Calculated properties

* o-HfO2 [Pca2_1, orthorhombic], carbon at the oxygen position adjacent to nitrogen at the oxygen position, defect charge 0, O site with CN = 4, C1 point symmetry: PBEsol at r²SCAN's lattice bond length C-N (at the defect) 1.442 Å
* h-BN [P6_3/mmc, hexagonal], carbon at the boron position adjacent to a boron vacancy, expt. lattice, q = -1, sym. Cs: r2SCAN bond length C-N (the shortest at the defect) 1.272 Å, net spin moment 1 μB